Calculated properties

Task: estimate the rev-vdW-DF2 result for trigonal AlAsGa5N5 [No. 156] (at 3 GPa).
Answer: calculated band gap E_g 0.00 eV

Q: What does GFN1-xTB (tight binding) give for tetragonal MnNb8 [No. 139]?
A: The elastic stiffness c44 is 53.53 GPa, the ν_VRH is 0.323, the longitudinal wave speed c_L in a polycrystal is 4.312 km s⁻¹, the shear sound speed (polycrystalline) is 2.204 km s⁻¹ and the Debye temperature from elastic wave velocities is 280.3 K.

Task: estimate the HSE06 hybrid DFT result for SrSiO3 [Pm-3m] (-1% biaxial strain in the (001) plane).
Answer: conduction-band effective mass 0.34 m₀

Task: estimate the r2SCAN+D3(BJ) result for CS2 [P63/mmc].
Answer: average volume per atom 13.7 Å³/atom

Q: What does r2SCAN+rVV10 give for trigonal S2Se2Ta2Te2W [No. 156]?
A: The DOS near E_F (about ±0.4 eV) is 0.558 states/eV per atom.

Q: What does MACE-MPA-0 (machine-learned potential) give for trigonal AlLuSi2 [No. 164]?
A: The elastic stiffness c44 is 56.88 GPa, the ν_VRH is 0.316, the longitudinal wave speed c_L in a polycrystal is 4.945 km s⁻¹, the shear sound speed (polycrystalline) is 2.564 km s⁻¹ and the Debye temperature from elastic wave velocities is 322.1 K.

Task: estimate the HISS result for monoclinic C7F5N [No. 7].
Answer: calculated band gap E_g 5.28 eV

Q: What does BEEF-vdW give for monoclinic In2S4Te [No. 12]?
A: The bulk modulus K is 12 GPa.